Computed values

Compound, Space group, System, Functional, Remark, Result, experimental value
AlInO3, No. 194, under an applied pressure of 4.5 GPa, PBEsol, -, electron effective mass 0.27 m₀, -
MoCr2ZrN4, No. 156, "6% unlike-species pairs, P3m1 ordering", PBEsol, -, calculated band gap 0.0 eV, -
TiSi (titanium monosilicide), No. 65, +1.2% biaxial strain parallel to (100), r2SCAN, -, electronic density of states near the Fermi level (within about 0.2 eV) 0.524 states/eV per atom, -
ordered NbS1.75Se0.25, No. 8, -, r2SCAN+rVV10, doubtful: it includes the strain energy of another functional's geometry, formation energy -1.2 eV atom⁻¹, -
HgZnSeTe, R3m, -, MACE-MPA-0 (machine-learned potential), -, minimum optical phonon frequency ω_min at the Γ point (imaginary modes negative) 32.46 cm-1, -
Cu6SnMoS8, Pm, -1% biaxial strain in the (001) plane, PBEsol, -, average volume per atom 18 A^3/atom, -
wurtzite zinc monoselenide, -, -, r2SCAN, -, calculated density 5.270 g/cm3; average nearest-neighbour interatomic distance 2.453 Å; a 3.998 Å; unit cell dimension c 6.570 Å; average of the 4 shortest interatomic distances from the Zn site 2.454 Å, "density = 5.26 g/cm³ (wurtzite, 300 K), a = 3.98, c = 6.53 Å (wurtzite)"
ordered PdNiGe0.5Si1.5, No. 6, +3% biaxial strain parallel to (001), SevenNet-l3i5 (machine-learned potential), -, average volume per atom 14 A^3/atom, -
cubic Laves phase lanthanum dialuminide, -, -, PBEsol, -, formation energy -0.5 eV atom⁻¹, formation enthalpy = -36 kcal/mol (298 K)
WLaSb3, No. 57, -, r2SCAN, doubtful: it includes the strain energy of another functional's geometry, formation energy -0.4 eV atom⁻¹, -
SrTiO3 (strontium titanium trioxide), No. 99, keeping the BaTiO3 lattice, HSE06, -, calculated band gap 3.3 eV, "SrTiO3 (perovskite): band gap = 3.2 eV (n-type anode, band-gap light photon energy)"
HgZn4S3Se2, Cm, "+2% biaxial strain in the (0001) plane, other dimensions held", WC, -, calculated band gap 0.2 eV, -
dolomite-type BaB2TiO6, -, under uniaxial strain of +2% in the [0001] direction, PBEsol, -, calculated band gap 2.6 eV, -
niggliite (SnPt), -, -, LDA, -, electronic density of states near the Fermi level (within about 0.2 eV) 0.383 states/eV per atom; Fermi velocity averaged over the Fermi surface 9.315 10⁵ m/s, -
Sr3MgNb2O9 (strontium magnesium niobate), No. 164, -, PBE, -, elastic stiffness coefficient c33 248.1 GPa; elastic stiffness coefficient c44 72.27 GPa; Poisson's ratio (Hill) 0.259; longitudinal acoustic velocity (polycrystalline average) 6.781 km/s; polycrystalline transverse sound velocity 3.866 km/s; Debye temperature (elastic) 541.8 K, -
ordered AlP0.4As0.6, No. 160, -, rev-vdW-DF2, -, minimum optical phonon frequency ω_min at the Γ point (imaginary modes negative) 55.44 cm-1, -